First-principles data

Formula	Symmetry	System	Theory	Remark	Result
Ru3Ni3Ge2Si	P-62m, hexagonal	-	PBEsol	-	lowest optical phonon at the zone centre (negative if imaginary) 140.5 cm⁻¹
MgZn3Ge4As8	P1	on the lattice of MgZn3Si4As8	HSE06	-	lowest optical phonon at the zone centre (negative if imaginary) 51.64 cm⁻¹
scandium zirconium magnesium nitride ScZr2MgN	P4/mmm, tetragonal	(001)-plane biaxial strain: +2.4%	PET-OMat-S (machine-learned potential)	-	lowest optical phonon at the zone centre (negative if imaginary) 165.2 cm⁻¹
gold gallium sulfide AuGaS2	P4_2/m, tetragonal	-	PBEsol	-	lowest optical phonon at the zone centre (negative if imaginary) 49.18 cm⁻¹; mean electronic relative permittivity 4.737; long-wavelength refractive index (mean over directions) 2.176; birefringence (extraordinary less ordinary index) 0.122
InAl3P2Sb2	P-4m2, tetragonal	cell parameters taken from InGa3P2Sb2	r²SCAN	-	lowest optical phonon at the zone centre (negative if imaginary) 60.96 cm⁻¹
AgGaTe2	I-42d	+1.2% shear strain between [100] and [001]	PBEsol	-	lowest optical phonon at the zone centre (negative if imaginary) 31.13 cm⁻¹
In2GeO	I-42d, tetragonal	-	MACE-MPA-0 (machine-learned potential)	-	lowest optical phonon at the zone centre (negative if imaginary) -32.95 cm⁻¹
Rb2TiCl4Br2	I4/mmm, tetragonal	-	PBEsol	-	lowest optical phonon at the zone centre (negative if imaginary) 19.60 cm⁻¹; mean electronic relative permittivity 3.698; long-wavelength refractive index (mean over directions) 1.923
PbRuTeO6	P312, trigonal	2.5 GPa	HSE06	-	lowest optical phonon at the zone centre (negative if imaginary) 76.97 cm⁻¹
FrCsTiCl6	F-43m	-	r²SCAN	-	lowest optical phonon at the zone centre (negative if imaginary) 45.65 cm⁻¹; mean electronic relative permittivity 2.998; long-wavelength refractive index (mean over directions) 1.732; birefringence (extraordinary less ordinary index) 0.000
MgSc2SiO6	I4/m, tetragonal	-	MACE-MPA-0 (machine-learned potential)	-	lowest optical phonon at the zone centre (negative if imaginary) -290.1 cm⁻¹
delta-AuSn	P63/mmc	+3% uniaxial strain along [1-100]	PBEsol	-	lowest optical phonon at the zone centre (negative if imaginary) 50.89 cm⁻¹
magnesium hafnium boride MgHf2B6	P6/mmm, hexagonal	-	PBEsol	-	lowest optical phonon at the zone centre (negative if imaginary) 174.2 cm⁻¹; resistivity from phonons at 300 K (in the basal plane) 7.719 μΩ cm; resistivity from phonons at 300 K (along c) 10.03 μΩ cm; electron-phonon coupling constant λ 0.240; electrons' mean free path at 300 K 20.66 nm
Sr2CN2BrI	Cm	-	r²SCAN	-	lowest optical phonon at the zone centre (negative if imaginary) 58.91 cm⁻¹; mean electronic relative permittivity 3.231; long-wavelength refractive index (mean over directions) 1.798
Li2CdGeSe2Te2	Fmm2, orthorhombic	(010)-plane biaxial strain: +2%	HSE06	-	lowest optical phonon at the zone centre (negative if imaginary) 44.82 cm⁻¹
tungsten iron silicide WFe3Si2	P4/mmm, tetragonal	-	SevenNet-0 (machine-learned potential)	doubtful: it relaxed to a cell whose proportions differ from the given one's by over 8%	lowest optical phonon at the zone centre (negative if imaginary) 98.85 cm⁻¹